Simulation summary

Task: estimate the PET-OMat-S (machine-learned potential) result for ordered Ge0.5Si0.5S2 (#82).
Answer: V/N 24.5 Å³ per atom

Task: estimate the r²SCAN+D3(BJ) result for ZrPtS4 (P2/m) (+1.5% biaxial strain in the (100) plane).
Answer: directionally averaged hole effective mass (harmonic mean) 0.693 mₑ, strain energy E_s 4.084 meV atom⁻¹ and ⟨σ_∥⟩ (tension positive) 2.152 GPa

Q: What does GW (G0W0@PBE) give for PbGeO2 (Cmc21)?
A: The computed direct gap E_g,dir is 2.026 eV.

Task: estimate the r²SCAN result for NiWO4 (#13) (uniaxial strain ε = +1.5% along [001]).
Answer: net magnetic moment μ 0.33 μ_B/atom

Q: What does HSE06@PBE give for CsBaI3 (Pm-3m)?
A: The computed band gap is 4.37 eV.

Q: What does PBE give for Ti5C2N3 (#139) ((110)-plane biaxial strain: +1%)?
A: The near-Fermi-level density of states (DOS, window half-width ≈ 0.2 eV) is 0.343 states/eV per atom, the strain energy E_s is 3.763 meV atom⁻¹ and the ⟨σ_∥⟩ (tension positive) is 5.826 GPa.

Q: What does WC give for rutile NbO2?
A: The near-Fermi-level density of states (DOS, window half-width ≈ 0.2 eV) is 0.495 states/eV per atom.

Task: estimate the r²SCAN result for GeSc2Se2Te2 (#44) (uniaxial strain ε = -2.4% along [001]).
Answer: computed band gap 0.67 eV

Task: estimate the PBE result for Cd4Zn2Se3Te3 (#8) (-3.6% uniaxial deformation along [010], cell otherwise fixed).
Answer: effective mass of electrons 0.06 mₑ

Q: What does HSE06@PBE give for ordered Sn0.25Si0.75C (#215) (uniaxial strain ε = -1.2% along [111])?
A: The computed band gap is 2.43 eV.

Experiment gives S (orthorhombic, Fddd) a band gap of 2.6 eV.
Task: estimate the r²SCAN+rVV10 result for S (#154).
Answer: computed band gap 2.18 eV

Q: What does rigid-ion Morse (force field) give for ilmenite-type ZnSnO3?
A: The E − E(R3c) is 87.30 meV atom⁻¹.

Task: estimate the PBE result for Ge2SbGaTe5 (P3m1).
Answer: near-Fermi-level density of states (DOS, window half-width ≈ 0.2 eV) 0.281 states/eV per atom

Q: What does PBEsol give for a two-dimensional crystal of In8Te4Se3S (biaxial strain ε_∥ = +1.5%)?
A: The directionally averaged hole effective mass (harmonic mean) is 0.224 mₑ, the strain energy E_s is 3.057 meV atom⁻¹ and the mean normal membrane stress (tension positive) is 0.880 N/m.

Task: estimate the PBE+U result for Fe6ZnO8 (Fm-3m).
Answer: V/N 14.0 Å³ per atom

Task: estimate the HSE06@PBE result for a two-dimensional crystal of SnGeSeTe (uniaxially strained by +2% along a shortest lattice vector) (remark: doubtful).
Answer: valence band maximum below the vacuum level 4.98 eV

Q: What does PBE give for SrZrGaSb (#38) (uniaxial strain ε = -2% along [100])?
A: The cell parameter a is 3.959 Å, the lattice parameter b is 4.226 Å, the unit-cell parameter c is 13.21 Å, the ρ_calc is 5.567 g/cc, the average nearest-neighbor distance is 2.911 Å and the shortest Zr nearest-neighbour distance is 2.895 Å.

Task: estimate the LAK result for BiMn2VO7 (#8).
Answer: maximum atom-resolved spin moment 3.753 Bohr magnetons

Task: estimate the PBEsol result for ordered AlP0.5Sb0.5 (#115) (+3.6% shear, axes [110] and [001]).
Answer: strain energy E_s 4.430 meV atom⁻¹ and shear stress component 1.607 GPa

Q: What does PBEsol give for HfSnS4 (#65)?
A: The near-Fermi-level density of states (DOS, window half-width ≈ 0.2 eV) is 0.072 states/eV per atom.

Q: What does r²SCAN give for Ba2ZrSnO6 (Fm-3m) (at 8 GPa)?
A: The V/N is 13.8 Å³ per atom.

Task: estimate the PBE result for Li3LaPBi (#156).
Answer: elastic tensor component C33 94.26 GPa, elastic tensor component C44 27.06 GPa, isotropic Poisson ratio (VRH) 0.229, longitudinal sound velocity v_l (polycrystalline) 4.004 km/s, transverse acoustic velocity v_T in polycrystalline form 2.374 km/s and θ_D^el 283.2 K

Task: estimate the PBEsol result for Hf2Ta3C5 (#166) ((0001)-plane biaxial strain: +1%).
Answer: cell parameter a 3.212 Å, unit-cell parameter c 38.80 Å, ρ_calc 13.79 g/cc, average nearest-neighbor distance 2.250 Å, shortest Ta nearest-neighbour distance 2.237 Å and distance from Ta to its farthest first-shell neighbor 2.242 Å

Q: What does HSE06 give for H4MnO2BrCl (#8) (+1.5% uniaxial deformation along [010], cell otherwise fixed)?
A: The maximum atom-resolved spin moment is 4.601 Bohr magnetons.

Q: What does PBEsol give for ScIn2Al3N6 (P31m)?
A: The computed band gap is 2.14 eV.

Task: estimate the MACE-MPA-0 (machine-learned potential) result for Sr3HfSn2O9 (#123).
Answer: V/N 14.0 Å³ per atom

Q: What does AM05 give for Li2SnBr4Cl2 (#139)?
A: The formation enthalpy is -1.03 eV atom⁻¹.

Q: What does RPBE give for ordered In0.5Al0.5 (#166)?
A: The near-Fermi-level density of states (DOS, window half-width ≈ 0.2 eV) is 0.461 states/eV per atom and the average band velocity magnitude at E_F is 13.13 10⁵ m/s.

Experimentally, unstrained CsBr (CsCl structure, Pm-3m) has a static permittivity of 6.74 (350 K).
Q: What does PBEsol give for CsBr (#221) (fixed CsCl cell)?
A: The static dielectric constant ε_0 is 6.3.

Task: estimate the PBE+rVV10L result for TiSnS4 (#74).
Answer: V/N 21.8 Å³ per atom

Q: What does PBEsol give for Sc2InAlN4 (R-3m)?
A: The V/N is 10.8 Å³ per atom.

Task: estimate the PBEsol result for ordered In0.5Ga0.5Se (#23) (uniaxial strain ε = -0.5% along [010]).
Answer: cell parameter a 6.484 Å, lattice parameter b 7.699 Å, unit-cell parameter c 7.808 Å, ρ_calc 5.837 g/cc, average nearest-neighbor distance 2.658 Å and shortest Ga nearest-neighbour distance 2.443 Å